Calculated properties

hydroxylated α-Al2O3(0001), with 15.3 bridging OH per nm², reaction O-WCl4* + H2O → O-WCl3(OH)* + HCl (co-reactant's ligand exchange; following O-H* + WCl5 → O-WCl4* + HCl; the grafted W is bonded to one O of the surface), 1.37 nm² cell by r2SCAN+rVV10 → ZPE(TS) − ZPE(adsorbed state) -0.05 eV, zero-point energy correction to the transition-state energy relative to the separated reactants 0.06 eV, ZPE(adsorbed state before reaction) − ZPE(separated reactants) 0.11 eV, ZPE correction to the reaction energy, separated reactants → separated products -0.05 eV
interstitial O near the interface of Hf0.5Zr0.5O2/SiO2 on Si(001), 3.3 Å into the amorphous Hf0.5Zr0.5O2 from interface 3, the second interface of SiO2 with Hf0.5Zr0.5O2, bonded to 1 Hf + 2 Zr at charge -2 by hybrid DFT (HSE06) (remark: one site in one model; shallow levels aren't counted; includes a wider rearrangement of the stack; the defect moves or rebonds away from this site) → defect charge stable across the Si bandgap -2 e
elementary step SiH<sub>2</sub>I<sub>2</sub>* → SiH<sub>2</sub>I* + I* on tetragonal WSi<sub>2</sub>(112) (Si termination) with N(CH<sub>3</sub>)<sub>2</sub> pre-adsorbed at 4.0 per nm², supercell area of 1.24 nm² by optB88-vdW//rev-vdW-DF2 (remark: the same calculation in rev-vdW-DF2 missed its lab check on clean surfaces' barriers; the barrier may be too high, as the path starts above the reactants' lowest state; the saddle has no imaginary mode on a rigid slab; the layer rearranges into a higher form than its reference, and a lower one may exist; it binds differently on the clean surface) → transition-state destabilisation relative to the clean surface, both energies referenced to the gas (positive = less stable) 0.80 eV
Sb at the Σ7 [-111] symmetric tilt boundary with a (321) boundary plane in bcc Mo, 1 solute atom per 0.93 nm² by RPBE (remark: only its sign in r2SCAN was checked against measurements) → Rice-Wang change in work of separation per solute atom, solute at its most stable site on either fracture surface (negative if embrittling) -2.22 eV
adsorbate-free Rh(111), band of the antisymmetric C-H stretch of CH3 bonded to Al and Rh (2 modes per cell) at the reacting site after the step AlMe3 → AlMe2* + Me*, 1.0 nm² surface cell by DFT (PBEsol) (remark: not checked against measurements; the product may have lower forms) → out-of-plane IR intensity per cell 0.6 km/mol
rhombohedral lanthanum aluminum oxide, nearest-neighbor Mg<sub>Al</sub>–N<sub>O</sub> pair, charge state +2 by DFT (r2SCAN) (remark: such values missed their lab check, which had only other elements) → Al 2p initial-state CLS (binding-energy scale, perfect-crystal reference) of one atom at a distance of 2.6 Å from the defect centre 0.20 eV, La 3d initial-state CLS (binding-energy scale, perfect-crystal reference) of one atom at a distance of 2.6 Å from the defect centre 0.34 eV, La 3d initial-state CLS (binding-energy scale, perfect-crystal reference) of one atom at a distance of 2.7 Å from the defect centre -0.43 eV, La 3d initial-state CLS (binding-energy scale, perfect-crystal reference) of one atom at a distance of 3.1 Å from the defect centre 0.16 eV
atomic H adsorbed on Ru(0001) precovered with 3.1 Me-amd per nm², 1.59 nm² cell, Me-amd: N,N'-dimethylacetamidinate by optB88-vdW//rev-vdW-DF2 (remark: the same calculation in rev-vdW-DF2 missed its lab check on clean surfaces; the clean surface's cell may differ in width) → change in adsorption energy relative to the clean surface (positive = weaker binding) 0.04 eV
atomic Zr on a single SnS<sub>2</sub> sheet (1T polytype, isolated adatom) by DFT (PBEsol) (remark: the same calculation in r2SCAN+rVV10 missed its lab check on barriers) → hopping barrier along the easiest diffusion direction 0.780 eV
decomposition of CoCl<sub>2</sub>* to CoCl* + Cl* over Al/Co-terminated CoAl(110) in the presence of coadsorbed C<sub>2</sub>H<sub>5</sub> (5.5 nm⁻²), supercell area of 0.91 nm² by harmonic transition-state theory on optB88-vdW//rev-vdW-DF2 (remark: the same calculation in rev-vdW-DF2 missed its lab check on clean surfaces' barriers; the saddle has no imaginary mode on a rigid slab; the layer rearranges into a higher form than its reference, and a lower one may exist; the search may have missed a lower arrangement of the layer) → base-10 logarithm of the reaction probability per incident gas molecule at 300 °C, if not blocked by the layer 0.0
ordered In<sub>0.5</sub>Al<sub>0.5</sub>P (P-4m2), point defect Cu<sub>Al</sub>, chemical potentials referenced to the elemental phases by hybrid DFT (HSE06) (remark: not checked against measurements) → formation energy (E<sub>F</sub> = E<sub>g</sub>/2) 2.38 eV, ground-state defect charge for E<sub>F</sub> − E<sub>V</sub> = E<sub>g</sub>/2 -2 e, formation energy (charge -1, Fermi level at VBM) 3.60 eV, formation energy (charge -2, Fermi level at VBM) 4.64 eV
4H-carborundum, nearest-neighbor Sc<sub>Si</sub>–O<sub>i</sub> pair, 4H polytype, charge +1, spin 1, on the quasi-cubic site of Si, about C1 symmetry, nucleus: Si with 4 C at 1.83 to 1.88 Å, 1.83 Å from the atom with the most spin, mean of 2 alike by hybrid DFT (HSE06) (remark: the ground state is unsure; the isotropic part lacks core polarization) → smallest-magnitude principal value of the ²⁹Si hyperfine tensor 12.8 MHz, ²⁹Si hyperfine parameter A<sub>2</sub> (principal values ordered by magnitude) 13.5 MHz, largest-magnitude principal value of the ²⁹Si hyperfine tensor 13.9 MHz
gas-phase NH<sub>3</sub> activation by Co(CH<sub>2</sub>CHCH<sub>2</sub>)(CO)<sub>2</sub> through oxidative addition to yield CoH(CH<sub>2</sub>CHCH<sub>2</sub>)(NH<sub>2</sub>)(CO)<sub>2</sub> by PW6B95-D3(BJ)//ωB97X-D3(BJ) (remark: the same calculation in ωB97M-V missed its lab check on transition metals' reaction enthalpies; a species has a lower, rearranged form; the path may end in a higher isomer of the product) → enthalpy change of the reaction at 298 K 108.8 kJ/mol
wurtzite zinc monoxide (P6<sub>3</sub>mc), point defect N<sub>i</sub>, defects with charge +1 and 2 unpaired electrons, no phonon scattering by free carriers, mean over crystal directions by HSE06 (partly with r2SCAN force constants) + T-matrix and Boltzmann transport (remark: the same calculation in r2SCAN missed its lab check on dopants that give free carriers; the defect's scattering is probably a little low; leaves out scattering by the defect's spin or reorientation; from a small supercell, whose images affect the defect strongly) → threshold defect concentration (10% decrease in lattice thermal conductivity κ<sub>lat</sub>, 300 K) 2.7e+19 cm⁻³, threshold defect concentration (50% decrease in lattice thermal conductivity κ<sub>lat</sub>, 300 K) 4.5e+20 cm⁻³
indium gallium zinc oxide (P2/m), nearest-neighbor Li<sub>Zn</sub>–Sn<sub>In</sub> pair, ordered-cation cell, In site, coordination number 6 (O), d<sub>avg</sub> = 2.19 Å, M = 2 μB (q = +2), M = 1 μB (q = +1) by HSE06 + one-dimensional multiphonon theory (remark: the pair isn't bound at some charges; one charge would lose its carrier to a band; from an extrapolated curve; such values missed their lab check badly, and real capture can be far faster) → direct NMP hole capture cross section, 300 K, charge state +1 1.5e-22 cm², direct NMP hole capture cross section, 450 K, charge state +1 7.5e-21 cm², hole trapping coefficient at room temperature via direct multiphonon emission, trap charge state +1 prior to capture 1.2e-15 cm³/s, E<sub>a</sub>(σ<sub>p</sub>) near 300 K, q = +1 before capture 0.29 eV
TiSi2 (Cmcm), Rh migration by the vacancy mechanism, on Ti's site, paired with a vacancy of Ti, axes a < c < b, rich limits set by the pure elements or spontaneous vacancies, ignoring other compounds by RPBE on r2SCAN geometries (remark: the same calculation in r2SCAN missed its lab check; diffusion in real samples may be far faster) → activation energy of diffusion with equilibrium vacancies, Ti-rich 6.16 eV, activation energy of diffusion with equilibrium vacancies, Si-rich 4.78 eV
transfer of one chlorine atom from adsorbed Al(CH<sub>3</sub>CH(CH<sub>2</sub>)CH<sub>3</sub>)Cl<sub>2</sub> to the Al/Ru-terminated RuAl(110) surface leaving adsorbed Al(CH<sub>3</sub>CH(CH<sub>2</sub>)CH<sub>3</sub>)Cl by RPBE//rev-vdW-DF2 (remark: this method puts whole depositions too far uphill) → ΔE of reaction with adsorbates at infinite separation 0.16 eV
reaction of AlH(CH<sub>3</sub>)<sub>2</sub> with CH<sub>3</sub>SH to form AlH(CH<sub>3</sub>S)(CH<sub>3</sub>) and CH<sub>4</sub> in the gas phase by r2SCAN-D4//ωB97X-D3(BJ) (remark: the same calculation in ωB97M-V missed its lab check on activation energies) → enthalpy of activation at 298 K (singlet pathway, from separated reactants) -12.5 kJ/mol
the reaction SiH2Cl2* → SiHCl2* + H* on Co/Si-terminated CoSi(100) precovered with 1.3 iPr-amd per nm², 1.56 nm² cell, iPr-amd: N,N'-diisopropylacetamidinate by harmonic transition-state theory on r2SCAN+rVV10//rev-vdW-DF2 (remark: the same calculation in rev-vdW-DF2 missed its lab check on clean surfaces' barriers; it may split as it lands; the slab's lower magnetic state isn't used) → lg(k<sub>fwd</sub>/s⁻¹) at 200 °C 10.7, lg(k<sub>fwd</sub>/s⁻¹) at 300 °C 11.2, lg(k<sub>fwd</sub>/s⁻¹) at 400 °C 11.5
a regular Si-Si bond with added 2 H near the interface of SiO2 on relaxed Si0.25Ge0.75(001), 0.7 Å into the Si0.25Ge0.75 from interface 2 by HISS (remark: one site in one model; one charge is only metastable; the passivant doesn't stay bonded at the defect; the same calculation in HSE06 missed its lab check) → trap energy E<sub>T</sub> − E<sub>V</sub> for the +2/0 transition, with respect to the Si<sub>0.25</sub>Ge<sub>0.75</sub> valence band -1.36 eV
amorphous In-Zn oxide (In:Zn = 5:1), O atom (bonded to 3 In and 1 Zn; 2.74 Å from the defect) at an O vacancy with one H 3.7 Å away (charge -1; as H on metal; the missing O was bonded to 3 In; the metals nearest to the vacant site are In at 1.9 Å, In at 2.0 Å, In at 2.4 Å, In at 2.7 Å and Zn at 4.0 Å) by HSE06 on r2SCAN geometries (remark: such values missed their lab check; a learned potential made the glass; the structure isn't a minimum in HSE06; it may ionize in a larger cell; metals trap two of the electrons, and in HSE06 such forms are almost never as stable as charge +1) → ¹⁷O quadrupole coupling C_Q (eQV_zz/h) 2.22 MHz
Al<sub>3</sub>Hf (I4/mmm), freestanding (001) thin film (t = 1.11 nm), D0₂₂ structure, 5 atomic layers, Al-terminated on both faces, 300 K, current along [010] by PBEsol + non-self-consistent spin-orbit coupling on rescaled r2SCAN geometries (remark: not checked against measurements) → ballistic-limit G/W (chemical potential shift Δμ = -0.2 eV) 6.23 G₀/nm, ballistic-limit G/W (chemical potential shift Δμ = -0.1 eV) 6.17 G₀/nm, ballistic-limit G/W (chemical potential shift Δμ = +0.1 eV) 6.61 G₀/nm, ballistic-limit G/W (chemical potential shift Δμ = +0.2 eV) 5.65 G₀/nm
bare Pt(111) substrate, ordered monolayer of the carboxylic acid C19H38O2 (R-COOH → RCOO* + ½ H2, R = octadecyl), 5 × 10¹⁴ molecules/cm², 1 per cell by r2SCAN+rVV10 on rev-vdW-DF2 geometries (remark: not checked against measurements) → SAM formation energy per molecule vs the unfunctionalized surface and gas-phase precursor (negative if exothermic) -1.82 eV, φ (uncoated substrate) 5.84 eV
polar o-HfO<sub>2</sub> co-doped on the cation sublattice with Y (3.12%) and P (3.12%), stress-free, single Hf<sub>30</sub>YPO<sub>64</sub> special quasirandom structure, collective polarization reversal through the Pbcm intermediate with oxygen crossing the cation planes by DFT (r2SCAN) (remark: not checked against measurements) → polarization switching barrier 184.5 meV per formula unit, E<sub>reversed</sub> − E<sub>initial</sub> (dopants fixed in place) 4.1 meV per formula unit, spontaneous polarisation along c, taken as half the switched charge 75.6 μC/cm2
6-atom molybdenum nucleus on the clean monoclinic WO<sub>3</sub>(001) surface, best structure from the search, no reaction with the substrate by HSE06+D3(BJ)//r2SCAN+rVV10 (remark: the same calculation in r2SCAN+rVV10 missed its lab check; an atom lies within the surface; includes the cost of raising sunken adatoms to the surface; rests on an intact structure that is metastable against reacting with the surface) → cluster binding energy per atom vs. separated adatoms on the surface (positive = bound) 0.02 eV
zinc-blende gallium monophosphide, nearest-neighbor Si<sub>Ga</sub>–Te<sub>P</sub> pair, ground-state structure at each charge state q by DFT (r2SCAN) (remark: the pair may not be bound; not checked against measurements) → P<sub>min</sub> (q = +2, E<sub>F</sub> at VBM), lowest principal value of the elastic dipole tensor P<sub>ij</sub> (P > 0 for expansion) 8.2 eV, second-largest principal value of the elastic dipole tensor P<sub>ij</sub> at q = +2 with the Fermi level at the valence band edge (positive sign for expansion) 8.2 eV, most positive principal value of the elastic dipole tensor for charge state +2, Fermi level pinned at the VBM (positive for an expansive defect) 9.4 eV
dried a-SiO<sub>2</sub> with strained, exposed Si atoms and 1.4 free OH groups per nm², surface O atom (bonded to 2 Si, and to Mg of the adsorbate; 0.5 Å below the adsorbate-free surface's top heavy atom) beside intact adsorbed MgCp2, at a coverage of 0.69/nm² by r2SCAN ΔSCF on r2SCAN+rVV10 geometries (remark: its lab check passed, but had no case like this; one small patch, and a learned potential made the glass; the surface is metastable, as it has a lower form; partly dissociated, with a bond stretched by over 18%; at best metastable, as a reacted form is lower) → O 1s BE (vs. E<sub>vac</sub> of the adsorbate-free surface, one-point calibration to experiment) 537.30 eV, O 1s chemical shift referenced to the substrate's own O 1s line -0.87 eV, O 1s XPS shift due to initial-state effects, measured from the substrate's own peak -0.23 eV, final-state contribution to the O 1s core-level shift relative to the substrate peak -0.64 eV
monoclinic hafnium dioxide, nearest-neighbor C<sub>O</sub>–La<sub>Hf</sub> pair, charge -1, at a 4-fold site of O, C1 symmetry, local vibrational mode: the only one, an asymmetric Hf-C-Hf stretch by RPBE at r2SCAN's lattice (remark: its lab check passed, but had no case like this) → vibrational frequency in the harmonic approximation 878 1/cm
hydroxylated hexagonal La<sub>2</sub>O<sub>3</sub>(0001) (10.0 OH nm⁻²), reaction O-H* + Hf(NMe2)4 → O-Hf(NMe2)3* + HNMe2 (first ligand exchange), 1.20 nm² supercell by RPBE//r2SCAN+rVV10 (remark: r2SCAN+rVV10 missed its lab check on barriers; the path ends above the lowest product, and the step's own rise may be far lower) → overall energy barrier including desorption (largest rise from any state to a later one) 1.38 eV
gaseous SeMe(NiPr2)⁺, doublet, cation of: (diisopropylamido)(methyl)selenium by ωB97X-D3(BJ) (remark: the ion is at best metastable) → central atom–ligand distance d(Se–C) 1.919 angstrom, d(Se–N) 1.776 angstrom, bond angle ∠(C–Se–N) 103 degrees
wurtzite Al<sub>0.67</sub>Sc<sub>0.33</sub>N with substitutional Ti (8.33% of cations) and substitutional C (8.33% of anions), fully relaxed, one Al<sub>28</sub>Sc<sub>16</sub>Ti<sub>4</sub>C<sub>4</sub>N<sub>44</sub> SQS, uniform switching through the layered hexagonal (P6_3/mmc) structure by DFT (r2SCAN) (remark: the same calculation in r2SCAN+rVV10 missed its lab check; real films switch at far lower fields) → E<sub>c</sub> (intrinsic, max. path slope, forward) 10.7 MV/cm, backward intrinsic coercive field (maximum-slope estimate from the switching path) 7.9 MV/cm
zinc-blende ZnSe (F-43m), nearest-neighbor V<sub>Se</sub>–H<sub>i</sub> pair, charge -1, C2v symmetry, local vibrational mode: the 2nd highest of 3, a bend or wag of H across its bonds to Zn and Zn by DFT (r2SCAN) (remark: the cell may be too small) → kinetic energy distribution (KED) fraction for the H atom in the defect 0.99, tilt of the defect H atom's oscillation direction away from ⟨100⟩ 0 degrees
cobalt disilicide (Fm-3m), C atoms randomly occupying interstitial sites, 12.1 per 100 lattice sites, begun on the site that a DFT search chose, begun with parallel moments by r2SCAN on PBEsol geometries (remark: the interstitials may not be on their most stable site; many defects may have changed form on relaxing; some light atoms bonded to each other; not fully relaxed; this functional tends to overestimate metals' moments) → g(E<sub>F</sub>), electronic density of states per atom at the Fermi level 0.25 states/(eV atom)